Simulation summary

Crystal & System & Functional & Length of the shortest adsorbate-to-surface Ru-Mo bond [angstrom] \\
\hline
RuCpEt(CO)2 adsorbed on bare Mo(110) & coverage 0.89 per nm², intact & rev-vdW-DF2 & 2.74 \\